First-principles data

[ωB97X-D3(BJ)] gaseous AlH2Br⁺, doublet, cation of: bromodihydridoaluminium: ZPVE = 0.338 eV
[RPBE//rev-vdW-DF2] the reaction CNH* → NH* + C* on Ni/Si-terminated NiSi(010) (axes b < a < c) (remark: not checked against measurements): ΔE_r (each adsorbed species calculated separately) = -0.64 eV
[CCSD(T)//ωB97X-D3(BJ)] gas-phase ion-pair dissociation e⁻ + OsO₂Cl₂ → OsOCl₂⁺ + O⁻ + e⁻ (remark: not checked against measurements; some of this molecule's thresholds have a large triples correction): thermochemical reaction threshold ΔE(0 K) = 12.53 eV
[DFT-PBEsol] interstitial F at the (211) twin boundary in θ-CuAl2, areal solute density 1.36 atoms/nm² (remark: not checked against measurements; may include another fault beside the boundary): segregation energy from the same sort of site in bulk CuAl₂ (negative if bound) at the most stable site = -0.43 eV
[hybrid DFT (HSE06)] AgYSi (space group #189), r2SCAN lattice parameters and atomic positions: areal ballistic conductance for transport normal to the (0001) plane = 0.0907 ×10¹⁵ S/m², areal ballistic conductance for transport normal to the (101̄0) plane = 0.0453 ×10¹⁵ S/m², areal ballistic conductance for transport normal to the (112̄0) plane = 0.0446 ×10¹⁵ S/m², areal ballistic conductance for transport normal to the (101̄1) plane = 0.0809 ×10¹⁵ S/m²
[r²SCAN with HSE06 band edges] tetragonal BaTiO3 (space group P4mm), Si on Ba's site (remark: the perfect host is probably unstable at 0 K; such peaks were too low in GaN): emission peak energy for radiative hole capture in charge state +1 = 1.45 eV
[DD-PBE0 on HSE06 geometries] ZrHfO₄ (space group #7), interstitial nitrogen (Nᵢ), polar orthorhombic phase, Hf and Zr in alternate (001) planes, charge -2, spin 1/2, about C1 symmetry, nucleus: Zr with 7 O at 2.08 to 2.49 Å and 1 N at 2.27 Å, 2.27 Å from the atom with the most spin (remark: this charge is never the stable one): e²qQ/h (⁹¹Zr) = -30.8 MHz, Voronoi spin population of the atom = 0.002 electrons
[transition-state theory on HSE06-D3(BJ)//r²SCAN+rVV10] amorphous TiO₂ surface with an OH density of 4.1 nm⁻², reaction MoCl5 → MoCl4* + Cl* at a full inhibitor layer of 3-hexyne (bound by hexyne + H* → C6H11*; 2.7 per nm²), 1.46 nm² supercell, gas pressure 10 Pa (remark: not checked against measurements; from a constrained structure, not a true saddle; its electronic state is in doubt; one patch of a glass that a learned potential made; with estimated vibrations): log10 of the first-order rate constant for reaction of the adsorbed species, in s⁻¹, at 400 °C = 3.7
[r²SCAN+rVV10] 2×1-reconstructed Si(100) with both atoms of each dimer terminated by one H apiece, reaction AcOH → OAc* + H* (by O-H scission, opening one of the surface's Si-Si bonds; AcOH = acetic acid), cell footprint 1.18 nm²: H–Si separation at the saddle point for the bond that forms = 2.28 Å, O–Si separation at the saddle point for the bond that forms = 1.86 Å, O–H separation at the saddle point for the bond that breaks = 1.02 Å, interatomic Si–Si distance at the TS for a bond that breaks = 3.12 Å, lower bound on the saddle-point imaginary frequency = 135 cm⁻¹
[PBE0-D3(BJ)//ωB97X-D3(BJ)] gaseous BH3(OH2), name: aquatrihydridoboron (remark: not checked against measurements; the ion is at best metastable; a dipole-bound anion wouldn't show in this basis): electron affinity (adiabatic, anion in loosely held pieces) = 0.13 eV
[r²SCAN+rVV10] pristine surface of amorphous InGaZnO₄, N atom (bonded to 2 C and Zr, and to In of the surface) of intact adsorbed Zr(NMe2)4, adsorbed at a surface density of 0.86 × 10¹⁴ per cm² (remark: one small patch, and a learned potential made the glass; partly dissociated, with a bond stretched by over 18%): length of the shortest nitrogen–carbon bond = 1.47 Å, N-C bond length (max) = 1.48 Å, interatomic distance between bonded N and Zr atoms = 2.45 Å, N(adsorbate)-In(surface) bond distance = 2.20 Å, vertical position with respect to the top non-H surface atom prior to adsorption = 0.8 Å
[r²SCAN-D4//ωB97X-D3(BJ)] gas-phase dissociative electron attachment e⁻ + Ir(Me-amd)(C2H4)2 → Ir(Me-amd)(C2H4)⁻ + C2H4, Me-amd: N,N'-dimethylacetamidinato (remark: not checked against measurements): thermochemical reaction threshold ΔE(0 K) = 1.31 eV
[rev-vdW-DF2//r²SCAN+rVV10] 4H-SiC(0001), with one H on each top Si atom, after replacing 9.2 H per nm² by F, removal of one surface atom as CF4(g), simulation cell with a 0.98 nm² cross-section parallel to the surface (remark: not checked against measurements; a rebuilt layer, which a real surface needn't reach; an upper bound; on the hexagonally stacked one of this polytype's two terraces): ΔE_removal at the most favorable site found, with any ligands drawn from the surface = 14.36 eV
[transition-state theory on rev-vdW-DF2//r²SCAN+rVV10] Cu₂O(100) with 5.6 bridging OH/nm² (model of native copper oxide), reaction [C5H7O2]* + Ru(tmm)(CO)3 → [C5H7O2]Ru(tmm)(CO)2* + CO (Ru(tmm)(CO)3 = tricarbonyl(trimethylenemethane)ruthenium) at a full inhibitor layer of acetylacetone (enol) (bound by Hacac + OH* → C5H7O2* + H2O; 2.8 per nm²), less one molecule per cell,, 1.43 nm² supercell, gas pressure 10 Pa (remark: not checked against measurements; an unconfirmed saddle; the separated products may be too high; with estimated vibrations): common logarithm of the net per-site reaction rate in s⁻¹ at 150 °C, competition from other reactions ignored = -22.9, common logarithm of the net per-site reaction rate in s⁻¹ at 250 °C, competition from other reactions ignored = -18.8, common logarithm of the net per-site reaction rate in s⁻¹ at 350 °C, competition from other reactions ignored = -16.0
[r²SCAN-D4//ωB97X-D3(BJ)] gas-phase ion-pair formation e⁻ + AlH2(tBu) → AlH2⁻ + tBu⁺ + e⁻ (remark: not checked against measurements): thermochemical reaction threshold ΔE(0 K) = 8.39 eV
[r²SCAN+rVV10] α-cristobalite SiO2(101) with 4.9 single silanols per nm², surface O atom (bonded to Si, and to Al of the adsorbate; 0.3 Å below the adsorbate-free surface's top heavy atom) beside the adsorbed product of the step O-H* + AlEt3 → O-AlEt2* + C2H6, coverage 0.61 per nm² (remark: the product may have lower forms): interatomic distance between bonded O and Si atoms = 1.59 Å, bond length between surface O and adsorbate Al = 1.75 Å
[DFT-PBEsol] ScSi in the amorphous state, liquid-quenched (remark: a learned potential made the glass): typical nearest-neighbour Sc–Sc separation = 3.13 Å, typical nearest-neighbor distance d_NN from Sc sites to Si atoms = 2.67 Å, typical nearest-neighbour Si–Si separation = 2.41 Å
[r²SCAN+rVV10] tetragonal P42/nmc ZrO₂ with Ti substituting 6.25% of the cations, epitaxially strained to the (111) plane of the polar phase at +3% biaxial strain, in its own lowest-energy orientation, single Zr₃₀Ti₂O₆₄ SQS (remark: the tetragonal cell is distorted, and is tetragonal only on average): density ρ = 5.825 g/cm³, effective polar phonon frequency = 214 cm⁻¹
[r²SCAN + transition-state theory with r²SCAN vibrations] Ti adatom on the Al-terminated D0_22-Al₃Ti(001) surface, without reconstruction, thermodynamically most stable termination (remark: this method missed its lab check on pure metals' adatoms; its lowest form is Ti on Al's site plus Al adatom; uses lower magnetic states in which it wasn't relaxed): log10 D of the defect itself, not weighted by its concentration, in cm²/s at 300 °C = -16.4, log10 of the surface diffusion coefficient for mass transport times layer thickness, δD_s in cm³/s, at 100 °C for the stoichiometric crystal = -54.0, log10 of the surface diffusion coefficient for mass transport times layer thickness, δD_s in cm³/s, at 300 °C for the stoichiometric crystal = -38.2, log10 of the surface diffusion coefficient for mass transport times layer thickness, δD_s in cm³/s, at 400 °C for the stoichiometric crystal = -33.8
[transition-state theory on optB88-vdW//r²SCAN+rVV10] amorphous HfO₂ surface with an OH density of 6.7 nm⁻², reaction O-H* + RuCpEt(CO)2 → O-RuEt(CO)2* + CpH (RuCpEt(CO)2 = dicarbonyl(cyclopentadienyl)(ethyl)ruthenium), 1.19 nm² supercell, gas pressure 10 Pa (remark: r2SCAN+rVV10 missed its lab check on sticking probabilities; a higher saddle may lie on the way; one patch of a glass that a learned potential made): common logarithm of the net per-site reaction rate in s⁻¹ at 150 °C, competition from other reactions ignored = -4.3, common logarithm of the net per-site reaction rate in s⁻¹ at 250 °C, competition from other reactions ignored = -3.9, common logarithm of the net per-site reaction rate in s⁻¹ at 350 °C, competition from other reactions ignored = -3.6, common logarithm of the net per-site reaction rate in s⁻¹ at 450 °C, competition from other reactions ignored = -3.3
[LAK + Boltzmann transport with a constant mean free path] TaRuB (space group Pmma), r2SCAN structure, axes b < c < a (remark: not checked against measurements): [ρ(B) − ρ(0)]/ρ(0) (orbital, B ⊥ J, mean of three axes, Bλ = 100 T nm) = 2.1 %, [ρ(B) − ρ(0)]/ρ(0) (orbital, B ⊥ J, mean of three axes, Bλ = 1000 T nm) = 56 %, orbital Δρ_∥/ρ_0 averaged over three axes at Bℓ = 100 T·nm = 0.86 %, orbital Δρ_∥/ρ_0 averaged over three axes at Bℓ = 1000 T·nm = 12 %
[ωB97M-V/SMD//B3LYP-D4] first intermediate in the aqueous cleavage of the Si-O bond of Si(OSiH3)2F-OSiH3 (a cluster model of SiO2) by H3PO4 with H3O⁺, 3 further explicit waters, etchant at 1 mol/L, its parts already together, associative path; at this point: adduct: Wiberg bond index (WBI) for the Si-O bond to the departing group = 0.72, IAO partial charge of the central Si = 1.91 e, q_IAO(leaving O) = -1.01 e
[rev-vdW-DF2//r²SCAN+rVV10] clean TiN (100) facet, reaction [C2H3O2]* + MoF6 → F* + [C2H3O2]MoF5* at a full inhibitor layer of acetic acid (bound by AcOH → C2H3O2* + ½ H2; 5.6 per nm²), less one molecule per cell,, cell footprint 1.78 nm² (remark: not checked against measurements): apparent barrier (transition state vs. separated reactants) = -1.09 eV, E_a from the adsorbed state = 1.95 eV
[harmonic transition-state theory on optB88-vdW//rev-vdW-DF2] reaction IrCp(CO)2* → Ir(cyclo[CCHCHCHCH])(CO)2* + H* on Ir(211) (remark: the same calculation in rev-vdW-DF2 missed its lab check on barriers; a pose with a barely broken bond is lower; it probably has a faster way to split): lg(k_fwd/s⁻¹) at 200 °C = 7.7, lg(k_fwd/s⁻¹) at 300 °C = 8.8, lg(k_fwd/s⁻¹) at 400 °C = 9.6